Simulation summary

At the r2SCAN level, Nb2Pt9Ga (space group P4/mmm) shows an unsigned quadrupole coupling constant (QCC) of Ga of 4.89 MHz and a highest pure quadrupole resonance frequency of gallium of 2.45 MHz.

According to r2SCAN, TiCuSi (space group P-62m) has an unsigned quadrupole coupling constant (QCC) of Cu of 1.64 MHz and a highest pure quadrupole resonance frequency of copper of 0.833 MHz.

At the r²SCAN+rVV10 level, Ba2Cu2HfSe5 (space group C2/m) shows an unsigned quadrupole coupling constant (QCC) of Cu of 8.38 MHz, a highest pure quadrupole resonance frequency of copper of 4.19 MHz, an electric field gradient V_zz at Hf of -18.1 ×10²¹ V/m², a (V_xx − V_yy)/V_zz at the Hf site of 0.39, an unsigned quadrupole coupling constant (QCC) of Hf of 1472 MHz and a highest pure quadrupole resonance frequency of hafnium of 311 MHz.

At the r2SCAN level, Rb2SrP2O7 (space group C2/c) shows an unsigned quadrupole coupling constant (QCC) of Sr of 17.2 MHz, a highest pure quadrupole resonance frequency of strontium of 2.64 MHz, an electric field gradient V_zz at P of 6.63 ×10²¹ V/m² and a (V_xx − V_yy)/V_zz at the P site of 0.09.

At the r2SCAN level, Zr2Co2Zn (space group P4/mbm) shows an unsigned quadrupole coupling constant (QCC) of Co of 30.2 MHz, a highest pure quadrupole resonance frequency of cobalt of 5.94 MHz, an electric field gradient V_zz at Zn of 4.38 ×10²¹ V/m², a (V_xx − V_yy)/V_zz at the Zn site of 0.11, an unsigned quadrupole coupling constant (QCC) of Zn of 12.9 MHz and a highest pure quadrupole resonance frequency of zinc of 3.87 MHz.

At the r2SCAN level, Ti3V2P3 (space group P63/mcm) shows an unsigned quadrupole coupling constant (QCC) of V of 2.65 MHz, a highest pure quadrupole resonance frequency of vanadium of 0.568 MHz, an electric field gradient V_zz at P of 2.87 ×10²¹ V/m² and a (V_xx − V_yy)/V_zz at the P site of 0.23.

At the r2SCAN level, CoZn (space group P4/mmm) shows an unsigned quadrupole coupling constant (QCC) of Zn of 12.5 MHz and a highest pure quadrupole resonance frequency of zinc of 3.75 MHz.

According to r2SCAN, Li2BaBe4O6 (space group P4/ncc) has an unsigned quadrupole coupling constant (QCC) of Ba of 13.2 MHz, a highest pure quadrupole resonance frequency of barium of 6.58 MHz, an electric field gradient V_zz at Be of 0.22 ×10²¹ V/m², a (V_xx − V_yy)/V_zz at the Be site of 0.11, an unsigned quadrupole coupling constant (QCC) of Be of 0.277 MHz and a highest pure quadrupole resonance frequency of beryllium of 0.139 MHz.

At the r2SCAN level, SrTi(AsO4)2 (space group C2/m) shows an unsigned quadrupole coupling constant (QCC) of Ti of 28.1 MHz, a highest pure quadrupole resonance frequency of titanium of 6.00 MHz, an electric field gradient V_zz at As of -7.31 ×10²¹ V/m², a (V_xx − V_yy)/V_zz at the As site of 0.15, an unsigned quadrupole coupling constant (QCC) of As of 55.0 MHz and a highest pure quadrupole resonance frequency of arsenic of 27.6 MHz.

At the r2SCAN level, pyrite-type GeN2 shows an unsigned quadrupole coupling constant (QCC) of N of 4.16 MHz and a highest pure quadrupole resonance frequency of nitrogen of 3.12 MHz.

At the r2SCAN level, Zr2Ir4GaSi3 (space group P-4m2) shows an unsigned quadrupole coupling constant (QCC) of Ga of 7.68 MHz and a highest pure quadrupole resonance frequency of gallium of 3.84 MHz.

At the r2SCAN level, LaSc2MgPt2 (space group P-3m1) shows an unsigned quadrupole coupling constant (QCC) of Sc of 15.9 MHz, a highest pure quadrupole resonance frequency of scandium of 3.40 MHz, an electric field gradient V_zz at Mg of 0.29 ×10²¹ V/m², a (V_xx − V_yy)/V_zz at the Mg site of 0.00, an unsigned quadrupole coupling constant (QCC) of Mg of 1.37 MHz and a highest pure quadrupole resonance frequency of magnesium of 0.412 MHz.

At the r²SCAN+rVV10 level, GaBr (gallium(I) bromide) (space group C2/m) shows an unsigned quadrupole coupling constant (QCC) of Br of 198 MHz and a highest pure quadrupole resonance frequency of bromine of 99.2 MHz.

According to r2SCAN, KNO (space group C2/m) has an unsigned quadrupole coupling constant (QCC) of N of 4.11 MHz, a highest pure quadrupole resonance frequency of nitrogen of 3.61 MHz, an electric field gradient V_zz at O of 22.2 ×10²¹ V/m², a (V_xx − V_yy)/V_zz at the O site of 0.39, an unsigned quadrupole coupling constant (QCC) of O of 13.7 MHz and a highest pure quadrupole resonance frequency of oxygen of 4.00 MHz.

At the r2SCAN level, Sr2Pd6BAs (space group R-3m) shows an unsigned quadrupole coupling constant (QCC) of B of 0.151 MHz, a highest pure quadrupole resonance frequency of boron of 0.075 MHz, an electric field gradient V_zz at As of -6.37 ×10²¹ V/m², a (V_xx − V_yy)/V_zz at the As site of 0.00, an unsigned quadrupole coupling constant (QCC) of As of 47.9 MHz and a highest pure quadrupole resonance frequency of arsenic of 23.9 MHz.

According to r²SCAN+U, MgNiGe2O6 (space group C2/c) has an unsigned quadrupole coupling constant (QCC) of Ni of 2.95 MHz, a highest pure quadrupole resonance frequency of nickel of 1.48 MHz, an electric field gradient V_zz at Ge of -9.79 ×10²¹ V/m², a (V_xx − V_yy)/V_zz at the Ge site of 0.70, an unsigned quadrupole coupling constant (QCC) of Ge of 46.4 MHz and a highest pure quadrupole resonance frequency of germanium of 7.42 MHz.

According to r²SCAN+U, pseudobrookite-type cobalt dititanate has an unsigned quadrupole coupling constant (QCC) of Ti of 10.8 MHz and a highest pure quadrupole resonance frequency of titanium of 2.23 MHz.

According to r²SCAN+rVV10, In2AsP (space group P-4m2) has an unsigned quadrupole coupling constant (QCC) of As of 9.99 MHz, a highest pure quadrupole resonance frequency of arsenic of 4.99 MHz, an electric field gradient V_zz at P of -0.59 ×10²¹ V/m² and a (V_xx − V_yy)/V_zz at the P site of 0.00.

At the r2SCAN level, Ti3ZnIn (space group C2/m) shows an unsigned quadrupole coupling constant (QCC) of In of 142 MHz and a highest pure quadrupole resonance frequency of indium of 23.6 MHz.

At the r2SCAN level, CaMgCu (space group P-62m) shows an unsigned quadrupole coupling constant (QCC) of Mg of 2.50 MHz and a highest pure quadrupole resonance frequency of magnesium of 0.695 MHz.

At the r²SCAN+rVV10 level, C10H22N2O4Zn (space group C2/c) shows an unsigned quadrupole coupling constant (QCC) of Zn of 12.5 MHz and a highest pure quadrupole resonance frequency of zinc of 3.46 MHz.

At the r2SCAN level, Gd2CoAl4Ge2 (space group I4/mmm) shows an unsigned quadrupole coupling constant (QCC) of Co of 19.3 MHz, a highest pure quadrupole resonance frequency of cobalt of 4.14 MHz, an electric field gradient V_zz at Al of 3.94 ×10²¹ V/m², a (V_xx − V_yy)/V_zz at the Al site of 0.83, an unsigned quadrupole coupling constant (QCC) of Al of 14.0 MHz and a highest pure quadrupole resonance frequency of aluminum of 3.80 MHz.

According to r²SCAN+rVV10, NiVTe (space group P-3m1) has an unsigned quadrupole coupling constant (QCC) of V of 8.15 MHz, a highest pure quadrupole resonance frequency of vanadium of 1.75 MHz, an electric field gradient V_zz at Te of -7.17 ×10²¹ V/m² and a (V_xx − V_yy)/V_zz at the Te site of 0.00.

According to r2SCAN, D1a MoNi4 has an unsigned quadrupole coupling constant (QCC) of Ni of 7.15 MHz and a highest pure quadrupole resonance frequency of nickel of 3.74 MHz.

According to r²SCAN+rVV10, KNa2SbBr6 (space group R3) has an unsigned quadrupole coupling constant (QCC) of Sb of 17.3 MHz and a highest pure quadrupole resonance frequency of antimony of 5.19 MHz.

At the r2SCAN level, SrInGe (space group P63/mmc) shows an unsigned quadrupole coupling constant (QCC) of Ge of 12.8 MHz and a highest pure quadrupole resonance frequency of germanium of 2.14 MHz.

According to r2SCAN, Pd3Pt3Zn (space group P63/m) has an unsigned quadrupole coupling constant (QCC) of Zn of 6.59 MHz and a highest pure quadrupole resonance frequency of zinc of 1.98 MHz.

According to r2SCAN, Dy2MgGe2 (space group P4/mbm) has an unsigned quadrupole coupling constant (QCC) of Ge of 45.4 MHz and a highest pure quadrupole resonance frequency of germanium of 7.12 MHz.

At the r2SCAN level, Ti4SnP2S (space group P-6m2) shows an unsigned quadrupole coupling constant (QCC) of S of 0.505 MHz and a highest pure quadrupole resonance frequency of sulfur of 0.253 MHz.

At the r2SCAN level, La2Ni4CuSn3 (space group P-4m2) shows an unsigned quadrupole coupling constant (QCC) of Cu of 18.0 MHz and a highest pure quadrupole resonance frequency of copper of 8.99 MHz.

At the r2SCAN level, V3AsN (space group Cmcm) shows an unsigned quadrupole coupling constant (QCC) of N of 0.729 MHz and a highest pure quadrupole resonance frequency of nitrogen of 0.558 MHz.

According to r2SCAN, MgZrAg2 (space group P4/mmm) has an unsigned quadrupole coupling constant (QCC) of Zr of 7.98 MHz, a highest pure quadrupole resonance frequency of zirconium of 2.39 MHz, an electric field gradient V_zz at Ag of -2.06 ×10²¹ V/m² and a (V_xx − V_yy)/V_zz at the Ag site of 0.01.